Relaxed structures from a DFT study of these cases:
- the reaction Zr(tfac)3* + F* + Htfac(g) → Zr(tfac)4* + HF(g) (tfac = trifluoroacetylacetonate) at the added Zr atom (originally bonded to 6 F) on β-ZrF4(100) with one added ZrF4 unit
- the reaction Zr(tfac)4* → Zr(tfac)4(g) (tfac = trifluoroacetylacetonate) at the added Zr atom (originally bonded to 6 F) on β-ZrF4(100) with one added ZrF4 unit
- the reaction Zr* + 4 F* → ZrF4(g) at the added Zr atom (originally bonded to 6 F) on β-ZrF4(100) with one added ZrF4 unit
- the reaction Zr* + 4 F* + 4 Htfac(g) → Zr(tfac)4(g) + 4 HF(g) (tfac = trifluoroacetylacetonate) at the added Zr atom (originally bonded to 6 F) on β-ZrF4(100) with one added ZrF4 unit
- the etch reaction ZrF4(s) + 4 Htfac(g) → Zr(tfac)4(g) + 4 HF(g) (tfac = trifluoroacetylacetonate) of bulk ZrF4 (C2/c)
- the added Zr atom (originally bonded to 6 F) carrying 3 tfac (the surface has 3 F fewer; tfac = trifluoroacetylacetonate) on β-ZrF4(100) with one added ZrF4 unit
- the added Zr atom (originally bonded to 6 F) carrying 4 tfac (the surface has 4 F fewer; tfac = trifluoroacetylacetonate) on β-ZrF4(100) with one added ZrF4 unit

They can include metastable forms and reference structures, such as a clean host or a free molecule. Learned potentials proposed many of the starting structures, and made any amorphous part.

A slab (C20F140H16O8Zr33), relaxed in r2SCAN+rVV10 with the first 54 atoms held:
217
Lattice="12.5928 0 0 3.1541 12.1914 0 0 0 35" pbc="T T F"
F 8.293 0.229 6.013
F 3.203 1.425 6
F 3.574 6.325 6.014
F 11.076 7.521 6
F 10.513 4.226 6.604
F 6.764 6.041 6.618
F 5.794 10.322 6.604
F 14.638 12.137 6.617
F 1.495 4.386 6.896
F 9.369 10.482 6.896
F 5.878 0.895 7.079
F 13.751 6.991 7.079
F 4.005 3.724 7.285
F 11.879 9.819 7.285
Zr 4.113 1.719 7.613
Zr 2.83 5.574 7.57
Zr 11.987 7.815 7.613
Zr 10.704 11.67 7.57
F 10.845 2.102 8.087
F 6.126 8.197 8.088
F 8.74 5.354 8.188
F 4.021 11.45 8.188
F 11.486 5.972 8.32
F 6.767 12.068 8.32
F 4.787 5.819 8.4
F 12.66 11.915 8.4
Zr 11.532 0.152 8.48
Zr 10.416 4.125 8.471
Zr 6.812 6.248 8.48
Zr 5.697 10.221 8.471
F 7.436 0.999 9.049
F 2.662 2.151 9
F 2.717 7.094 9.049
F 10.536 8.247 9.001
F 0.376 1.393 9.327
F 5.309 2.244 9.284
F 8.855 3.015 9.265
F 12.305 3.808 9.312
F 6.688 4.335 9.289
F 8.249 7.488 9.327
F 13.182 8.34 9.285
F 4.135 9.111 9.265
F 7.586 9.904 9.312
F 14.561 10.431 9.289
F 2.225 4.56 9.396
F 10.1 10.656 9.396
F 10.72 0.757 10.428
Zr 7.088 2.545 10.386
Zr 1.327 2.974 10.4
F 10.132 5.055 10.414
F 6.001 6.853 10.428
Zr 2.369 8.641 10.386
Zr 9.201 9.069 10.4
F 5.413 11.15 10.414
F 6.214 0.957 11.446
F 14.096 7.05 11.448
F 9.704 7.288 11.44
F 1.822 1.186 11.452
F 8.638 1.635 11.483
F 3.091 3.323 11.494
F 8.026 4.048 11.471
F 13.388 4.649 11.529
F 3.92 7.743 11.499
F 10.956 9.438 11.517
F 3.305 10.153 11.464
F 8.678 10.75 11.533
F 12.277 2.462 11.552
F 5.619 3.481 11.551
F 7.559 8.561 11.559
F 13.491 9.57 11.552
Zr 9.381 5.395 12.349
Zr 4.659 11.481 12.35
F 12.21 0.099 12.383
Zr 10.598 1.468 12.365
F 10.283 3.489 12.378
F 7.49 6.19 12.355
Zr 5.889 7.559 12.364
F 5.566 9.581 12.39
F 5.091 5.689 12.76
F 11.391 5.679 12.761
F 6.668 11.779 12.778
F 12.972 11.776 12.764
F 2.694 5.157 13.101
Zr 13.404 5.983 13.145
F 12.489 7.876 13.148
F 10.572 11.279 13.15
F 4.612 1.785 13.151
Zr 4.306 3.813 13.17
Zr 12.182 9.908 13.189
Zr 8.688 12.085 13.156
F 9.375 6.775 13.949
F 1.504 0.65 13.966
F 6.888 1.264 13.996
F 9.282 1.797 13.973
F 11.801 1.921 14.044
F 13.115 4.053 14.027
F 8.639 4.341 14.042
F 2.198 7.287 14.029
F 4.587 7.884 14.002
F 8.372 10.146 14.006
F 3.909 10.412 14.047
F 2.683 2.815 14.063
F 6.226 3.663 14.069
F 7.077 7.958 14.06
F 10.568 8.949 14.099
F 14.109 9.692 14.061
F 4.847 0.183 15.112
Zr 0.97 2.31 15.121
Zr 7.815 2.743 15.147
F 4.151 4.603 15.106
F 12.654 6.262 15.07
Zr 8.812 8.429 15.148
F 12.077 10.734 15.126
Zr 3.121 8.792 15.151
F 12.654 0.692 16.103
F 9.612 3.102 16.142
F 8.203 0.939 16.207
F 6.024 2.242 16.219
F 1.905 3.854 16.241
F 8.078 6.737 16.197
F 13.934 8.236 16.196
F 4.84 9.298 16.228
F 9.733 10.042 16.235
F 2.555 1.392 16.271
F 3.571 7.03 16.275
F 10.424 7.577 16.255
F 7.429 9.165 16.412
F 12.185 3.088 16.466
F 7.438 4.247 16.526
F 15.119 10.305 16.465
Zr 4.493 1.109 17.034
Zr 3.348 5.107 17.05
Zr 12.331 7.183 16.98
Zr 11.192 11.217 17.043
F 11.353 5.356 17.155
F 6.859 11.408 17.232
F 5.39 5.41 17.267
F 14.057 6.003 17.341
F 11.974 9.265 17.3
F 13.214 11.815 17.292
F 4.025 3.136 17.411
F 6.239 0.011 17.463
F 4.505 11.384 17.773
Zr 15.17 11.842 17.816
Zr 10.709 3.465 17.95
Zr 7.353 5.863 17.927
F 6.228 7.606 17.905
Zr 5.94 9.698 18.064
F 9.14 4.825 18.287
F 11.797 1.565 18.407
F 9.364 2.294 18.684
F 4.273 9.02 18.761
F 4.32 1.06 18.921
F 3.358 5.202 18.944
F 12.241 7.137 18.859
F 11.285 11.168 18.927
F 8.501 7.13 18.992
F 7.736 9.442 19.09
H 1.871 0.991 19.193
F 11.617 3.988 19.54
O 6.648 5.02 19.616
F 14.934 11.161 19.568
O 5.855 10.836 19.887
F 6.239 2.565 20.015
C 1.768 0.837 20.261
H 0.71 0.812 20.538
O 6.269 7.609 20.489
C 5.842 4.811 20.593
H 6.862 0.448 20.676
O 10.387 8.194 20.68
F 12.922 8.888 20.744
C 5.561 11.746 20.704
H 2.217 1.682 20.782
F 4.297 3.03 20.877
C 5.601 3.331 20.897
Zr 8.276 8.437 20.933
H 8.837 3.722 21.08
C 5.293 7.138 21.129
O 9.125 10.394 21.12
F 13.506 6.84 21.179
C 11.158 7.337 21.208
C 5.169 5.735 21.333
H 4.299 9.023 21.255
H 11.597 12.111 21.264
C 12.608 7.802 21.438
C 7.39 0.044 21.532
O 8.486 6.382 21.476
H 3.251 7.601 21.504
C 9.49 5.631 21.7
C 10.817 6.083 21.669
C 4.237 8.029 21.685
C 9.986 10.905 21.9
C 9.19 4.201 22.001
H 4.417 5.376 22.022
H 11.603 5.413 21.979
F 6.057 3.018 22.128
O 6.826 9.477 22.093
C 5.758 11.589 22.098
H 10.068 3.663 22.35
H 7.341 0.729 22.379
H 2.249 0.186 22.746
H 8.384 4.136 22.732
C 6.326 10.478 22.679
H 4.372 8.088 22.771
F 12.748 8.111 22.753
O 9.017 8.388 22.969
C 10.42 10.294 23.094
C 9.869 9.121 23.556
H 11.152 10.805 23.699
C 6.385 10.407 24.212
F 6.156 9.16 24.638
F 7.608 10.772 24.638
F 10.695 7.315 24.834
F 5.496 11.216 24.805
C 10.262 8.581 24.935
F 11.232 9.301 25.514
F 9.202 8.581 25.756

A slab (C20F140H16O8Zr33), relaxed in r2SCAN+rVV10 with the first 54 atoms held:
217
Lattice="12.5928 0 0 3.1541 12.1914 0 0 0 35" pbc="T T F"
F 8.293 0.229 6.013
F 3.203 1.425 6
F 3.574 6.325 6.014
F 11.076 7.521 6
F 10.513 4.226 6.604
F 6.764 6.041 6.618
F 5.794 10.322 6.604
F 14.638 12.137 6.617
F 1.495 4.386 6.896
F 9.369 10.482 6.896
F 5.878 0.895 7.079
F 13.751 6.991 7.079
F 4.005 3.724 7.285
F 11.879 9.819 7.285
Zr 4.113 1.719 7.613
Zr 2.83 5.574 7.57
Zr 11.987 7.815 7.613
Zr 10.704 11.67 7.57
F 10.845 2.102 8.087
F 6.126 8.197 8.088
F 8.74 5.354 8.188
F 4.021 11.45 8.188
F 11.486 5.972 8.32
F 6.767 12.068 8.32
F 4.787 5.819 8.4
F 12.66 11.915 8.4
Zr 11.532 0.152 8.48
Zr 10.416 4.125 8.471
Zr 6.812 6.248 8.48
Zr 5.697 10.221 8.471
F 7.436 0.999 9.049
F 2.662 2.151 9
F 2.717 7.094 9.049
F 10.536 8.247 9.001
F 0.376 1.393 9.327
F 5.309 2.244 9.284
F 8.855 3.015 9.265
F 12.305 3.808 9.312
F 6.688 4.335 9.289
F 8.249 7.488 9.327
F 13.182 8.34 9.285
F 4.135 9.111 9.265
F 7.586 9.904 9.312
F 14.561 10.431 9.289
F 2.225 4.56 9.396
F 10.1 10.656 9.396
F 10.72 0.757 10.428
Zr 7.088 2.545 10.386
Zr 1.327 2.974 10.4
F 10.132 5.055 10.414
F 6.001 6.853 10.428
Zr 2.369 8.641 10.386
Zr 9.201 9.069 10.4
F 5.413 11.15 10.414
F 6.214 0.952 11.435
F 9.706 7.292 11.434
F 1.82 1.181 11.45
F 8.64 1.635 11.485
F 3.088 3.312 11.498
F 8.027 4.05 11.467
F 13.383 4.65 11.527
F 14.094 7.058 11.464
F 3.916 7.742 11.501
F 7.553 8.565 11.548
F 10.961 9.443 11.515
F 13.487 9.568 11.55
F 3.301 10.154 11.469
F 8.686 10.749 11.537
F 12.28 2.46 11.557
F 5.62 3.482 11.554
Zr 9.381 5.399 12.345
F 12.213 0.098 12.39
Zr 10.603 1.467 12.366
F 10.288 3.49 12.377
F 7.488 6.194 12.352
Zr 5.884 7.561 12.361
F 5.557 9.58 12.384
Zr 4.661 11.48 12.354
F 5.088 5.693 12.757
F 11.393 5.683 12.756
F 6.671 11.774 12.779
F 12.979 11.773 12.776
F 4.605 1.783 13.135
F 2.692 5.153 13.075
Zr 8.693 12.091 13.149
Zr 4.304 3.816 13.171
Zr 13.403 5.974 13.156
F 12.501 7.874 13.178
Zr 12.183 9.901 13.186
F 10.58 11.286 13.168
F 9.369 6.78 13.932
F 1.516 0.661 13.967
F 6.887 1.287 13.969
F 9.293 1.8 13.968
F 13.129 4.037 14.025
F 8.631 4.341 14.026
F 4.58 7.889 14.017
F 7.071 8.003 14.029
F 14.139 9.683 14.046
F 8.37 10.17 14.012
F 11.808 1.911 14.057
F 2.709 2.82 14.103
F 6.202 3.666 14.084
F 2.199 7.25 14.077
F 10.549 8.948 14.07
F 3.93 10.417 14.07
F 4.853 0.201 15.115
Zr 0.975 2.303 15.139
Zr 7.827 2.748 15.136
F 4.131 4.666 15.094
F 12.623 6.228 15.079
Zr 8.8 8.438 15.141
F 12.099 10.676 15.137
Zr 3.117 8.793 15.166
F 12.686 0.668 16.122
F 9.6 3.11 16.142
F 7.973 6.745 16.082
F 8.214 0.907 16.156
F 6.071 2.228 16.229
F 10.4 7.559 16.226
F 13.876 8.246 16.181
F 9.751 10.03 16.223
F 2.566 1.38 16.296
F 1.895 3.847 16.258
F 3.557 7.075 16.332
F 4.845 9.308 16.282
F 7.419 9.207 16.406
F 12.169 3.073 16.475
F 7.414 4.272 16.475
F 15.139 10.28 16.506
Zr 4.528 1.127 17.022
Zr 3.345 5.119 17.044
Zr 12.295 7.157 16.984
Zr 11.212 11.207 17.034
F 11.283 5.341 17.186
F 13.246 11.812 17.229
F 4.053 3.146 17.324
F 5.36 5.443 17.316
F 14.047 6.008 17.315
F 6.865 11.464 17.323
F 11.937 9.24 17.362
F 9.413 12.173 17.436
Zr 15.171 11.837 17.841
Zr 7.413 5.889 17.894
F 4.509 11.353 17.885
Zr 10.696 3.414 17.978
F 6.26 7.644 17.971
Zr 5.974 9.702 18.092
F 9.039 4.625 18.345
F 11.893 1.561 18.441
F 9.429 2.097 18.6
F 8.722 7.087 18.625
F 4.566 1.229 18.93
F 3.272 5.062 18.944
F 12.269 7.086 18.868
F 4.332 9.067 18.871
F 11.361 11.249 18.92
H 2.045 0.982 18.953
F 7.847 9.484 19.024
F 11.556 3.987 19.572
F 14.815 11.135 19.562
O 6.618 5.383 19.688
H 5.221 3.216 19.913
C 1.951 0.952 20.031
O 6.132 10.945 19.988
H 12.617 9.422 20.207
H 0.893 0.891 20.309
H 6.43 1.179 20.36
H 2.328 1.884 20.449
C 5.687 5.187 20.543
O 10.184 8.85 20.466
H 8.099 0.657 20.596
O 6.239 8.149 20.623
C 5.819 11.976 20.648
C 5.358 3.773 20.84
H 13.232 7.92 20.969
C 11.101 8.142 20.981
C 12.478 8.699 21.008
O 8.905 11.093 21.039
C 7.14 0.815 21.096
Zr 8.146 9.103 21.088
C 4.992 6.208 21.192
C 5.255 7.566 21.156
F 8.833 4.239 21.251
H 6.218 3.341 21.356
H 4.475 3.677 21.467
C 10.833 6.879 21.57
O 8.465 7.083 21.554
F 4.221 9.697 21.576
F 2.971 7.947 21.728
C 9.831 11.708 21.656
H 4.134 5.898 21.769
H 11.661 6.242 21.839
C 9.553 6.433 21.757
H 7.307 1.541 21.892
C 4.215 8.418 21.927
H 12.593 9.227 21.962
C 6.039 12.1 22.045
C 9.309 5.008 22.254
H 2.573 0.833 22.506
O 6.859 9.93 22.542
F 10.416 4.425 22.72
C 10.426 11.229 22.838
O 9.274 9.159 22.946
C 6.456 11.088 22.874
F 8.388 4.994 23.229
F 4.463 8.341 23.247
H 11.155 11.849 23.337
C 10.072 10.024 23.409
C 6.437 11.303 24.392
F 11.59 8.591 24.489
F 2.817 0.318 24.743
C 10.719 9.593 24.73
F 7.685 11.191 24.882
F 5.68 10.377 24.986
F 11.399 10.584 25.32
F 9.805 9.142 25.588

A slab (C20F140H16O8Zr33), relaxed in r2SCAN+rVV10 with the first 54 atoms held:
217
Lattice="12.5928 0 0 3.1541 12.1914 0 0 0 35" pbc="T T F"
F 8.293 0.229 6.013
F 3.203 1.425 6
F 3.574 6.325 6.014
F 11.076 7.521 6
F 10.513 4.226 6.604
F 6.764 6.041 6.618
F 5.794 10.322 6.604
F 14.638 12.137 6.617
F 1.495 4.386 6.896
F 9.369 10.482 6.896
F 5.878 0.895 7.079
F 13.751 6.991 7.079
F 4.005 3.724 7.285
F 11.879 9.819 7.285
Zr 4.113 1.719 7.613
Zr 2.83 5.574 7.57
Zr 11.987 7.815 7.613
Zr 10.704 11.67 7.57
F 10.845 2.102 8.087
F 6.126 8.197 8.088
F 8.74 5.354 8.188
F 4.021 11.45 8.188
F 11.486 5.972 8.32
F 6.767 12.068 8.32
F 4.787 5.819 8.4
F 12.66 11.915 8.4
Zr 11.532 0.152 8.48
Zr 10.416 4.125 8.471
Zr 6.812 6.248 8.48
Zr 5.697 10.221 8.471
F 7.436 0.999 9.049
F 2.662 2.151 9
F 2.717 7.094 9.049
F 10.536 8.247 9.001
F 0.376 1.393 9.327
F 5.309 2.244 9.284
F 8.855 3.015 9.265
F 12.305 3.808 9.312
F 6.688 4.335 9.289
F 8.249 7.488 9.327
F 13.182 8.34 9.285
F 4.135 9.111 9.265
F 7.586 9.904 9.312
F 14.561 10.431 9.289
F 2.225 4.56 9.396
F 10.1 10.656 9.396
F 10.72 0.757 10.428
Zr 7.088 2.545 10.386
Zr 1.327 2.974 10.4
F 10.132 5.055 10.414
F 6.001 6.853 10.428
Zr 2.369 8.641 10.386
Zr 9.201 9.069 10.4
F 5.413 11.15 10.414
F 6.214 0.952 11.435
F 9.707 7.293 11.434
F 1.82 1.181 11.45
F 8.64 1.635 11.485
F 3.088 3.311 11.498
F 8.027 4.049 11.467
F 13.383 4.65 11.527
F 14.094 7.058 11.465
F 3.916 7.742 11.501
F 7.553 8.565 11.547
F 10.962 9.443 11.515
F 3.301 10.154 11.469
F 8.686 10.749 11.537
F 12.28 2.46 11.557
F 5.62 3.481 11.555
F 13.487 9.569 11.55
Zr 9.381 5.399 12.345
F 12.213 0.098 12.39
Zr 10.603 1.467 12.367
F 10.289 3.49 12.378
F 7.488 6.194 12.352
Zr 5.884 7.561 12.361
F 5.557 9.58 12.384
Zr 4.661 11.48 12.354
F 5.088 5.693 12.757
F 11.393 5.684 12.756
F 6.671 11.774 12.779
F 12.979 11.772 12.777
F 4.604 1.783 13.137
F 2.692 5.153 13.073
Zr 8.693 12.091 13.15
Zr 4.303 3.816 13.172
Zr 13.403 5.974 13.157
F 12.502 7.874 13.18
Zr 12.183 9.901 13.186
F 10.581 11.287 13.168
F 9.37 6.779 13.933
F 1.517 0.661 13.968
F 6.887 1.287 13.968
F 9.293 1.799 13.967
F 13.129 4.036 14.026
F 8.631 4.34 14.026
F 4.58 7.889 14.017
F 7.072 8.002 14.027
F 14.14 9.682 14.046
F 8.37 10.17 14.011
F 11.808 1.909 14.058
F 2.709 2.82 14.105
F 6.201 3.666 14.085
F 2.199 7.249 14.079
F 10.548 8.947 14.068
F 3.929 10.417 14.07
F 4.855 0.2 15.116
Zr 0.975 2.301 15.139
Zr 7.827 2.747 15.135
F 4.129 4.67 15.093
F 12.624 6.227 15.08
Zr 8.8 8.438 15.141
F 12.1 10.673 15.137
Zr 3.117 8.793 15.166
F 12.69 0.666 16.124
F 9.599 3.109 16.144
F 7.974 6.746 16.082
F 8.213 0.905 16.155
F 6.073 2.227 16.23
F 10.402 7.56 16.225
F 13.875 8.247 16.181
F 9.751 10.03 16.222
F 2.567 1.38 16.297
F 1.893 3.848 16.259
F 3.557 7.077 16.334
F 4.847 9.312 16.279
F 7.417 9.211 16.4
F 12.167 3.071 16.476
F 7.414 4.273 16.472
F 15.143 10.278 16.509
Zr 4.529 1.127 17.024
Zr 3.345 5.119 17.043
Zr 12.295 7.157 16.986
Zr 11.213 11.207 17.034
F 11.282 5.341 17.186
F 13.248 11.812 17.226
F 4.053 3.147 17.32
F 5.361 5.441 17.314
F 14.047 6.009 17.318
F 6.865 11.465 17.327
F 11.936 9.241 17.365
F 9.414 12.172 17.438
Zr 15.172 11.836 17.844
Zr 7.413 5.887 17.893
F 4.513 11.355 17.899
Zr 10.696 3.413 17.978
F 6.259 7.644 17.96
Zr 5.976 9.699 18.089
F 9.035 4.62 18.346
F 11.897 1.56 18.443
F 9.433 2.093 18.603
F 8.723 7.084 18.621
F 4.568 1.237 18.931
F 3.274 5.062 18.943
F 12.264 7.086 18.869
F 4.327 9.071 18.861
F 11.365 11.253 18.92
H 2.059 0.97 18.968
F 7.855 9.486 19.004
F 11.557 3.986 19.572
F 14.805 11.133 19.563
O 6.612 5.391 19.688
H 5.204 3.229 19.947
C 1.956 0.935 20.044
O 6.168 10.941 20.008
H 12.604 9.423 20.2
H 0.897 0.853 20.313
H 6.433 1.207 20.362
H 2.312 1.873 20.469
C 5.684 5.206 20.548
O 10.164 8.872 20.465
H 8.094 0.657 20.582
O 6.225 8.177 20.594
C 5.841 11.972 20.664
C 5.357 3.796 20.866
H 13.206 7.922 20.977
C 11.076 8.16 20.981
C 12.458 8.708 21.006
O 8.894 11.122 21.04
C 7.143 0.833 21.093
C 5.243 7.593 21.132
Zr 8.126 9.139 21.077
F 8.828 4.26 21.244
C 4.987 6.234 21.184
H 6.225 3.368 21.372
H 4.484 3.708 21.508
O 8.434 7.117 21.549
C 10.8 6.901 21.574
F 2.949 7.988 21.643
F 4.216 9.729 21.557
C 9.82 11.736 21.661
H 4.13 5.929 21.766
H 11.624 6.26 21.847
C 9.518 6.462 21.758
H 7.332 1.56 21.883
C 4.191 8.445 21.886
H 12.573 9.243 21.956
C 6.058 12.103 22.06
C 9.266 5.039 22.256
H 2.594 0.839 22.517
O 6.844 9.923 22.565
F 10.362 4.466 22.76
O 9.258 9.184 22.94
C 6.452 11.086 22.894
C 10.4 11.261 22.851
F 8.316 5.023 23.202
F 4.397 8.345 23.212
C 10.046 10.05 23.414
H 11.123 11.881 23.357
C 6.41 11.296 24.412
F 11.616 8.665 24.48
C 10.692 9.616 24.735
F 2.825 0.326 24.757
F 7.642 11.139 24.928
F 5.608 10.396 24.987
F 11.314 10.623 25.361
F 9.791 9.098 25.566

A slab (C20F140H16O8Zr33), relaxed in r2SCAN+rVV10 with the first 54 atoms held:
217
Lattice="12.5928 0 0 3.1541 12.1914 0 0 0 35" pbc="T T F"
F 8.293 0.229 6.013
F 3.203 1.425 6
F 3.574 6.325 6.014
F 11.076 7.521 6
F 10.513 4.226 6.604
F 6.764 6.041 6.618
F 5.794 10.322 6.604
F 14.638 12.137 6.617
F 1.495 4.386 6.896
F 9.369 10.482 6.896
F 5.878 0.895 7.079
F 13.751 6.991 7.079
F 4.005 3.724 7.285
F 11.879 9.819 7.285
Zr 4.113 1.719 7.613
Zr 2.83 5.574 7.57
Zr 11.987 7.815 7.613
Zr 10.704 11.67 7.57
F 10.845 2.102 8.087
F 6.126 8.197 8.088
F 8.74 5.354 8.188
F 4.021 11.45 8.188
F 11.486 5.972 8.32
F 6.767 12.068 8.32
F 4.787 5.819 8.4
F 12.66 11.915 8.4
Zr 11.532 0.152 8.48
Zr 10.416 4.125 8.471
Zr 6.812 6.248 8.48
Zr 5.697 10.221 8.471
F 7.436 0.999 9.049
F 2.662 2.151 9
F 2.717 7.094 9.049
F 10.536 8.247 9.001
F 0.376 1.393 9.327
F 5.309 2.244 9.284
F 8.855 3.015 9.265
F 12.305 3.808 9.312
F 6.688 4.335 9.289
F 8.249 7.488 9.327
F 13.182 8.34 9.285
F 4.135 9.111 9.265
F 7.586 9.904 9.312
F 14.561 10.431 9.289
F 2.225 4.56 9.396
F 10.1 10.656 9.396
F 10.72 0.757 10.428
Zr 7.088 2.545 10.386
Zr 1.327 2.974 10.4
F 10.132 5.055 10.414
F 6.001 6.853 10.428
Zr 2.369 8.641 10.386
Zr 9.201 9.069 10.4
F 5.413 11.15 10.414
F 6.215 0.958 11.448
F 9.706 7.289 11.44
F 1.822 1.186 11.452
F 8.639 1.635 11.483
F 3.092 3.32 11.492
F 8.027 4.047 11.47
F 13.387 4.648 11.53
F 14.096 7.052 11.453
F 3.92 7.743 11.498
F 10.957 9.441 11.517
F 3.305 10.154 11.461
F 8.68 10.751 11.534
F 12.276 2.463 11.553
F 5.619 3.482 11.552
F 7.559 8.562 11.559
F 13.491 9.57 11.553
Zr 9.381 5.395 12.349
Zr 4.659 11.481 12.349
F 12.21 0.1 12.38
Zr 10.6 1.467 12.363
F 10.285 3.489 12.38
F 7.491 6.191 12.353
Zr 5.888 7.559 12.364
F 5.565 9.58 12.39
F 5.093 5.689 12.761
F 11.392 5.68 12.761
F 6.668 11.778 12.776
F 12.974 11.776 12.769
F 4.609 1.784 13.149
F 2.694 5.158 13.09
Zr 13.404 5.982 13.149
Zr 4.303 3.812 13.167
F 12.492 7.877 13.155
Zr 12.182 9.908 13.191
F 10.573 11.281 13.16
Zr 8.686 12.085 13.158
F 9.376 6.773 13.947
F 1.505 0.65 13.967
F 6.885 1.264 13.996
F 9.283 1.793 13.97
F 11.803 1.917 14.048
F 13.116 4.053 14.031
F 8.634 4.336 14.037
F 2.196 7.278 14.047
F 4.581 7.885 14
F 8.369 10.149 14.004
F 3.902 10.416 14.038
F 2.684 2.816 14.067
F 6.218 3.659 14.075
F 7.076 7.96 14.059
F 10.561 8.948 14.087
F 14.115 9.689 14.059
F 4.84 0.183 15.115
Zr 0.97 2.304 15.125
Zr 7.818 2.736 15.142
F 4.138 4.618 15.097
F 12.649 6.264 15.076
Zr 8.815 8.434 15.143
F 12.085 10.711 15.139
Zr 3.121 8.799 15.152
F 12.665 0.686 16.113
F 9.611 3.098 16.138
F 8.211 0.927 16.2
F 6.03 2.238 16.226
F 1.897 3.852 16.245
F 8.089 6.74 16.184
F 10.432 7.585 16.25
F 13.921 8.252 16.202
F 4.859 9.334 16.191
F 9.748 10.04 16.231
F 2.56 1.386 16.276
F 3.572 7.048 16.288
F 7.435 9.185 16.4
F 12.18 3.082 16.466
F 7.437 4.246 16.505
F 15.137 10.31 16.474
Zr 4.498 1.112 17.043
Zr 3.342 5.11 17.04
Zr 12.327 7.185 16.987
Zr 11.197 11.215 17.061
F 5.381 5.393 17.245
F 11.347 5.356 17.154
F 14.055 6.009 17.334
F 11.966 9.266 17.348
F 6.863 11.415 17.286
F 13.221 11.803 17.312
F 6.239 0.003 17.447
F 4.019 3.141 17.4
F 6.208 7.6 17.823
F 4.523 11.402 17.821
Zr 15.18 11.841 17.835
Zr 10.707 3.462 17.948
Zr 7.341 5.857 17.899
Zr 5.929 9.678 18.049
F 9.126 4.809 18.279
F 11.819 1.565 18.421
F 9.372 2.274 18.67
F 4.22 9.012 18.662
F 4.389 1.105 18.936
F 3.356 5.218 18.935
F 12.239 7.114 18.868
F 11.267 11.226 18.949
F 8.456 7.113 18.977
F 7.729 9.414 19.064
H 1.989 0.908 19.299
F 11.601 3.994 19.544
O 6.614 5.058 19.597
F 14.955 11.157 19.586
O 5.847 10.706 19.956
F 6.38 2.621 20.151
C 1.845 0.737 20.359
O 6.137 7.657 20.364
H 0.78 0.774 20.606
C 5.835 4.861 20.596
F 12.794 9.03 20.599
O 10.245 8.316 20.65
H 7.371 0.208 20.838
H 3.142 7.716 20.773
C 5.544 11.6 20.791
H 2.331 1.539 20.914
Zr 8.124 8.422 20.949
F 4.4 3.004 20.965
C 5.683 3.393 20.98
H 8.828 3.759 21.034
C 5.156 7.172 20.991
C 11.055 7.477 21.147
H 4.192 9.069 21.215
O 8.783 10.401 21.239
C 5.117 5.784 21.294
F 13.414 7.061 21.276
H 5.798 0.7 21.422
O 8.426 6.384 21.439
C 3.999 8.016 21.383
C 12.476 8.013 21.389
C 9.473 5.679 21.63
C 10.774 6.195 21.577
C 6.723 0.208 21.719
C 9.25 4.236 21.925
H 11.595 5.552 21.85
H 4.385 5.422 22.003
C 9.552 10.996 22.062
F 6.138 3.189 22.234
H 10.173 3.725 22.185
C 5.633 11.387 22.189
O 6.631 9.227 22.271
H 3.729 7.822 22.424
H 7.204 0.744 22.533
H 8.516 4.133 22.726
F 12.536 8.464 22.667
C 6.088 10.239 22.801
H 5.247 12.169 22.826
O 8.949 8.323 22.981
C 10.057 10.404 23.228
C 9.693 9.127 23.61
H 10.711 10.978 23.863
C 5.912 10.099 24.32
F 5.272 8.953 24.601
F 10.74 7.347 24.757
C 10.2 8.56 24.943
F 7.108 10.058 24.924
F 5.214 11.102 24.867
F 11.129 9.34 25.511
F 9.189 8.424 25.813
